Compound	Space group	Case	Method	Remark	Result	expt.
rock-salt ScS	Fm-3m	-	r2SCAN	-	density of states within about 0.4 eV of the Fermi level 0.529 states/eV per atom	-
Ga2Se3	Pbcn	-	LDA	-	density of states within about 0.4 eV of the Fermi level 0.295 states/eV per atom	-
NbV3Se10	P1	-	r2SCAN	-	density of states within about 0.4 eV of the Fermi level 0.571 states/eV per atom; energy of mixing from Nb2Se5 and V2Se5 in the C2/c structure 130.0 meV/atom	-
L10 CrPt	P4/mmm	-	HSE06	-	density of states within about 0.4 eV of the Fermi level 0.904 states/eV per atom; highest zone-centre vibration of the computed cell 234.6 cm⁻¹; largest spin moment on one atom 3.611 μB	CrPt (CuAu (L1_0) type, P4/mmm): ordered moment = 2.24 μB (for Cr, 298 K, neutron diffraction)
FeRh2In	R-3m	+2% biaxial (0001) strain at constant perpendicular cell length	mBEEF	not the ground state	density of states within about 0.4 eV of the Fermi level 0.667 states/eV per atom; largest spin moment on one atom 3.519 μB	-
Co4Si3Ge5	P-43m	-	LAK	-	density of states within about 0.4 eV of the Fermi level 0.374 states/eV per atom	-
WTi2C2Si	P63/mmc	-	WC	-	density of states within about 0.4 eV of the Fermi level 0.481 states/eV per atom	-
Ag10InSn	C2/m	(001) plane strained biaxially by +3%	r2SCAN	-	density of states within about 0.4 eV of the Fermi level 0.256 states/eV per atom; mean in-plane stress, positive in tension 1.094 GPa	-
SrCa3Ag6In2	R3m	-	WC	-	density of states within about 0.4 eV of the Fermi level 0.499 states/eV per atom	-
In5N2PSbAs	Cm	-	HSE03	-	density of states within about 0.4 eV of the Fermi level 0.069 states/eV per atom; energy of mixing from In5N2PAs2 and In5N2PSb2 in the Cm structure 0.170 meV/atom	-
Pd6Au2Mg3Cd	I4mm	at the lattice parameters of Pd6Au2Zn3Cd	r2SCAN	-	density of states within about 0.4 eV of the Fermi level 0.230 states/eV per atom	-
KTiF2Cl2	P4/mmm	-	PBEsol	-	density of states within about 0.4 eV of the Fermi level 0.392 states/eV per atom; spin polarisation near the Fermi level 95.81 %; largest spin moment on one atom 0.745 μB	-
W10CuAg	Immm	-	r2SCAN	-	density of states within about 0.4 eV of the Fermi level 0.773 states/eV per atom; highest zone-centre vibration of the computed cell 207.3 cm⁻¹; energy of mixing from W5Ag and W5Cu in the Cmmm structure 0.275 meV/atom	-
Mg2Sc4Pd3Zn3	Imm2	-	r2SCAN	-	density of states within about 0.4 eV of the Fermi level 0.545 states/eV per atom; energy of mixing from Sc2PdZn and Mg2PdZn in the Fm-3m structure -20.30 meV/atom	-
Y2Ga2Se	C2/m	-	r2SCAN+SOC	-	density of states within about 0.4 eV of the Fermi level 0.223 states/eV per atom	-
Ir3Ru	Imm2	-	HSEsol+SOC	-	density of states within about 0.4 eV of the Fermi level 0.825 states/eV per atom; energy of mixing from Ru and Ir in the P63/mmc structure -59.13 meV/atom	-
IrCo	Fddd	-	PBEsol	doubtful: it relaxed to a cell whose proportions differ from the given one's by over 8%	density of states within about 0.4 eV of the Fermi level 1.276 states/eV per atom; spin polarisation near the Fermi level -14.83 %; largest spin moment on one atom 0.860 μB	-
HfTi4ZrN6	P4/mmm	-	optB88-vdW	-	density of states within about 0.4 eV of the Fermi level 0.392 states/eV per atom	-
Ag5PdSn2	I4/mmm	-	PBEsol	-	density of states within about 0.4 eV of the Fermi level 0.348 states/eV per atom; highest zone-centre vibration of the computed cell 170.7 cm⁻¹	-
MnIrBr6	R-3	-	HSE06	-	density of states within about 0.4 eV of the Fermi level 0.261 states/eV per atom; spin polarisation near the Fermi level -31.04 %; largest spin moment on one atom 4.662 μB	-
In3SnGe2Sb3	R3	-	r2SCAN	-	density of states within about 0.4 eV of the Fermi level 0.350 states/eV per atom; highest zone-centre vibration of the computed cell 156.7 cm⁻¹; energy of mixing from InSnSb and InGeSb in the P3m1 structure 8.058 meV/atom	-
Mg5ZrPd3Zn3	Imm2	-	vdW-DF-cx	-	density of states within about 0.4 eV of the Fermi level 0.434 states/eV per atom	-
HfZr2Ru3	P4/mmm	-	r2SCAN	-	density of states within about 0.4 eV of the Fermi level 0.297 states/eV per atom	-
Pt2Pd2Ag	C2/m	-	r2SCAN+SOC	-	density of states within about 0.4 eV of the Fermi level 1.274 states/eV per atom	-